[HSE] CuHg2AlS4 in I-42m: heat of formation = -0.60 eV/atom
[HSEsol] Ba2CdAsP in Cmc2_1: average volume per atom = 30.6 Å³ per atom
[r²SCAN] SrFeTeO6 in C2: shear modulus = 46 GPa, elastic modulus (E) = 119 GPa
[r2SCAN+rVV10] CIF3 in Cmce, (101) surface: surface energy = 0.10 J/m^2
[Boltzmann equation in r2SCAN+U] Ni34Ti3O40 in I4/mmm: average frequency-normalised phonon broadening at 300 K from r2SCAN+U Boltzmann transport calculations = 1.86 %
[r²SCAN] Mg5Ag3 in I4/mcm: heat of formation = -0.16 eV/atom
[r2SCAN, of the electrons alone, at long wavelengths] Bi2WO6 in Aea2: birefringence Δn = 0.047, n = 2.379
[r²SCAN] Hf5O2N5 in C2/m: density = 11.88 g/cm^3, decomposition energy (negative if stable) = 57 meV per atom, atomisation energy per atom = 7.49 eV/atom, density of states at the Fermi level = 0.08 per eV per atom
[r²SCAN] Y3U2Ru4 in C2/m, (100) surface: E_vac − EF = 3.12 eV
[r2SCAN, from the Fermi surface] Hf3Sn in I4/mmm: mean free-carrier plasma frequency ωpl = 3.93 eV
[r2SCAN+rVV10] Ca2ZnAsN in P2_1/m: density = 4.03 g/cm^3, decomposition energy (negative if stable) = -36 meV per atom, atomisation energy per atom = 3.87 eV/atom
[r²SCAN] Hf3TiIn2C2 in P3m1: ρph(300 K) along the best-conducting direction (r2SCAN) = 9.22 μΩ-cm
[r²SCAN] Nb5Se4 in I4/m: average volume per atom = 18.9 Å³ per atom
[HSE] LiInSnO4 in Imma: net magnetic moment μ = 0.00 Bohr magnetons per atom
[r²SCAN] BeGaAlTe4 in I-4: shear modulus = 25 GPa, elastic modulus (E) = 63 GPa
[r2SCAN+rVV10] Ag3BiTe4 in C2/m: second-highest principal plasma energy divided by the highest = 0.67, flat-surface absorptance averaged over the solar spectrum = 42 %, luminous transmittance in daylight (10 nm film) = 17 %, localised surface plasmon Q factor (−ε1/ε2) for 633 nm light = 0.00, reflectance (633 nm) = 57 %, reflectivity difference ΔR between polarisations at λ = 633 nm = 12 points
[r2SCAN+U] MgMo2O5 in Cmcm: K0 = 167 GPa
[r2SCAN+rVV10] CaIn2 in P63/mmc, (20-23) surface: surface energy = 0.99 J/m^2
[AMSET (on r2SCAN's bands)] TlLaS2 in R-3m: μn (photodiode) = 4.2 cm2/V·s, photodiode hole mobility μh = 29.2 cm2/V·s
[r²SCAN] CaCu2Au4 in I4/mmm: shear modulus = 23 GPa, elastic modulus (E) = 65 GPa
[r²SCAN] Pb2Ti3O8 in C2/m: K0 = 76 GPa
[r2SCAN, from the optical spectrum] ThRu2Si2 in I4/mmm: free-carrier plasma frequency ωp = 4.51 eV
[r²SCAN] Sc4PdZn3 in P4/mmm: net magnetic moment μ = 0.00 Bohr magnetons per atom
[r²SCAN] Li2BeSiS4 in Pc: heat of formation = -1.22 eV/atom